HISS run on monoclinic HfO2 in P21/c, Te on O's site, on the O site with 3 Hf neighbours at a mean 2.08 Å, net spin 1 μB at charge +1 and 0 μB at charge 0 (remark: it has rearranged away from the named sites; one charge is never the lowest (negative U); such values missed their lab check) finished: emission width at 0 K (electron capture at charge +1) = 0.51 eV